Simulation summary

- As2Se3, sheet, on the lattice of As2S3: GGA-PBE computed smallest direct gap 1.432 eV
- zirconium nitride (space group P6_3/mmc): RPBE near-Fermi-level density of states (DOS, window half-width ≈ 0.2 eV) 0.371 states/eV per atom
- ordered Si0.5Ge0.5 (space group P3m1), under biaxial strain of +0.8% in the (0001) plane: GGA-PBEsol cell volume per atom 21.7 Å³ per atom
- HfGe2SiO8 (space group Cmmm): GGA-PBEsol average electron effective mass 0.33 m0
- In2GaAlSe6 (space group R3), +2.25% uniaxial strain along [0001]: GGA-PBEsol cell volume per atom 23.3 Å³ per atom
- CGeSi (space group Imma): GFN1-xTB (tight binding) cell volume per atom 15.6 Å³ per atom
- B2 MgY (space group Pm-3m): GGA-PBE B0 42 GPa; vs measured: bulk modulus 42 GPa (Voigt average from measured stiffnesses)
- ordered SnSe0.25Te0.75 (space group P4/mmm): HSE (remark: doubtful: the step to a band edge, which was taken from another method's bands, may not hold here) computed bandgap energy 0.00 eV
- Mg2Zn3S5 (space group R3m), +1.5% biaxial strain in the (0001) plane: GGA-PBEsol hole effective mass mh* harmonically averaged over directions 0.542 m0, strain energy per atom 3.402 meV atom⁻¹, mean in-plane stress σ∥ (positive = tensile) 1.863 GPa
- magnesium oxide (space group P4_2/mnm): HSE06@PBE computed bandgap energy 4.94 eV; vs measured: MgO (Fm-3m): band gap 7.8 eV (direct)
- Sn2CGe (space group P3m1): AM05 near-Fermi-level density of states (DOS, window half-width ≈ 0.2 eV) 0.190 states/eV per atom, average Fermi velocity 3.916 10⁵ m/s
- Bi5SbTe6 (space group P3m1): PET-MAD-S 1.6+D3(BJ) (machine-learned potential) enthalpy of formation -0.22 eV per atom
- R8 silicon: GFN1-xTB (tight binding) G_Hill 43.70 GPa, aggregate Young's modulus Y (VRH) 109.1 GPa, C11 139.8 GPa, C12 43.37 GPa, C13 46.22 GPa, C33 103.8 GPa; vs measured: Si (Fd-3m): shear modulus 67 GPa (polycrystal, 298 K), Young's modulus 161 GPa (polycrystal)
- ZrVSi2 (space group Cmmm): GGA-PBE enthalpy of formation -0.36 eV per atom
- boron antimonide, nanosheet: r²SCAN computed smallest direct gap 0.442 eV
- AgAsO3 (space group C2/c), [100], [010] shear strain component = +3.6%: PBE+D4 (remark: doubtful: it includes the strain energy of another functional's geometry) strain energy per atom 0.298 meV atom⁻¹